| crystal | space group | method | result |
|---|---|---|---|
| CuGaW<sub>2</sub>O<sub>8</sub> | C2/c, no. 15 | DFT (r2SCAN) | mean Bader basin volume (Cu) 9.9 Å³; mean Bader basin volume (Ga) 7.0 Å³; mean Bader basin volume (W) 9.0 Å³; mean Bader basin volume (O) 11.7 Å³ |
| MnRh5S | P4/mmm | DFT (r2SCAN) | mean Bader basin volume (Mn) 10.0 Å³; mean Bader basin volume (Rh) 15.1 Å³; mean Bader basin volume (S) 12.0 Å³ |
| SrAuZn<sub>2</sub>In | Imm2, no. 44 | DFT (r2SCAN) | mean Bader basin volume (Sr) 19.6 Å³; mean Bader basin volume (Au) 29.4 Å³; mean Bader basin volume (Zn) 19.6 Å³; mean Bader basin volume (In) 23.8 Å³ |
| K2MgHgF6 | Fm-3m | DFT (r2SCAN) | mean Bader basin volume (K) 19.7 Å³; mean Bader basin volume (Mg) 4.4 Å³; mean Bader basin volume (Hg) 17.1 Å³; mean Bader basin volume (F) 15.2 Å³ |
| YFeRuP<sub>2</sub> | I-4m2, no. 119 | DFT (r2SCAN) | mean Bader basin volume (Y) 14.1 Å³; mean Bader basin volume (Fe) 11.5 Å³; mean Bader basin volume (Ru) 15.9 Å³; mean Bader basin volume (P) 16.0 Å³ |
| BaNi<sub>2</sub> | P2<sub>1</sub>/m, no. 11 | r²SCAN+rVV10 | mean Bader basin volume (Ba) 47.0 Å³; mean Bader basin volume (Ni) 17.9 Å³ |
| NiIrSn<sub>4</sub> | P4/mmm, no. 123 | DFT (r2SCAN) | mean Bader basin volume (Ni) 15.7 Å³; mean Bader basin volume (Ir) 23.8 Å³; mean Bader basin volume (Sn) 21.2 Å³ |
| GdNi<sub>2</sub>SiH | Cmcm, no. 63 | DFT (r2SCAN) | mean Bader basin volume (Gd) 16.3 Å³; mean Bader basin volume (Ni) 13.6 Å³; mean Bader basin volume (Si) 14.2 Å³; mean Bader basin volume (H) 5.7 Å³ |
| La<sub>6</sub>YMg<sub>5</sub> | Cmmm, no. 65 | DFT (r2SCAN) | mean Bader basin volume (La) 33.5 Å³; mean Bader basin volume (Y) 37.6 Å³; mean Bader basin volume (Mg) 29.6 Å³ |
| C6H4N2S3 | Cc | r²SCAN+rVV10 | mean Bader basin volume (C) 10.2 Å³; mean Bader basin volume (H) 5.8 Å³; mean Bader basin volume (N) 15.9 Å³; mean Bader basin volume (S) 24.2 Å³ |
| YMoB3 | P21/m | DFT (r2SCAN) | mean Bader basin volume (Y) 14.2 Å³; mean Bader basin volume (Mo) 14.7 Å³; mean Bader basin volume (B) 9.6 Å³ |
| Ce<sub>3</sub>(BO<sub>3</sub>)<sub>2</sub>Cl<sub>3</sub> | P6<sub>3</sub>/m, no. 176 | r²SCAN+U | mean Bader basin volume (Ce) 17.8 Å³; mean Bader basin volume (B) 1.5 Å³; mean Bader basin volume (O) 13.3 Å³; mean Bader basin volume (Cl) 26.3 Å³ |
| orthorhombic LiCuVO<sub>4</sub> | - | r²SCAN+U | mean Bader basin volume (Li) 3.0 Å³; mean Bader basin volume (Cu) 9.0 Å³; mean Bader basin volume (V) 7.4 Å³; mean Bader basin volume (O) 12.9 Å³ |
| Mg<sub>2</sub>Co<sub>3</sub>P | R-3m, no. 166 | DFT (r2SCAN) | mean Bader basin volume (Mg) 5.4 Å³; mean Bader basin volume (Co) 15.7 Å³; mean Bader basin volume (P) 17.4 Å³ |
| YCo6P4 | P-6m2 | DFT (r2SCAN) | mean Bader basin volume (Y) 12.6 Å³; mean Bader basin volume (Co) 10.2 Å³; mean Bader basin volume (P) 13.8 Å³ |
| V<sub>2</sub>Pd<sub>9</sub>Al | P4/mmm, no. 123 | DFT (r2SCAN) | mean Bader basin volume (V) 10.1 Å³; mean Bader basin volume (Pd) 16.3 Å³; mean Bader basin volume (Al) 7.6 Å³ |
| YBi<sub>3</sub>Ti<sub>3</sub>O<sub>12</sub> | Pc, no. 7 | DFT (r2SCAN) | mean Bader basin volume (Y) 11.8 Å³; mean Bader basin volume (Bi) 18.2 Å³; mean Bader basin volume (Ti) 7.1 Å³; mean Bader basin volume (O) 12.9 Å³ |
| Fe<sub>2</sub>MnGe | F-43m, no. 216 | DFT (r2SCAN) | mean Bader basin volume (Fe) 11.9 Å³; mean Bader basin volume (Mn) 11.1 Å³; mean Bader basin volume (Ge) 15.6 Å³ |
| IrSiTe | P2<sub>1</sub>/c, no. 14 | DFT (r2SCAN) | mean Bader basin volume (Ir) 21.6 Å³; mean Bader basin volume (Si) 12.2 Å³; mean Bader basin volume (Te) 24.6 Å³ |
| KTl<sub>2</sub>SbCl<sub>6</sub> | R3, no. 146 | r²SCAN+rVV10 | mean Bader basin volume (K) 20.6 Å³; mean Bader basin volume (Tl) 34.6 Å³; mean Bader basin volume (Sb) 19.2 Å³; mean Bader basin volume (Cl) 33.7 Å³ |
| Rb<sub>4</sub>ScPu<sub>3</sub>S<sub>8</sub> | R-3m, no. 166 | r²SCAN+rVV10 | mean Bader basin volume (Rb) 27.4 Å³; mean Bader basin volume (Sc) 10.8 Å³; mean Bader basin volume (Pu) 20.7 Å³; mean Bader basin volume (S) 31.7 Å³ |
| Gd2FeSbO7 | Imma | r²SCAN+U | mean Bader basin volume (Gd) 14.3 Å³; mean Bader basin volume (Fe) 7.9 Å³; mean Bader basin volume (Sb) 9.0 Å³; mean Bader basin volume (O) 13.2 Å³ |
| SrIn<sub>3</sub>Al | I4mm, no. 107 | DFT (r2SCAN) | mean Bader basin volume (Sr) 22.0 Å³; mean Bader basin volume (In) 31.4 Å³; mean Bader basin volume (Al) 19.6 Å³ |
| CaNiPdSi<sub>2</sub> | I-4m2, no. 119 | DFT (r2SCAN) | mean Bader basin volume (Ca) 12.8 Å³; mean Bader basin volume (Ni) 14.8 Å³; mean Bader basin volume (Pd) 20.1 Å³; mean Bader basin volume (Si) 16.9 Å³ |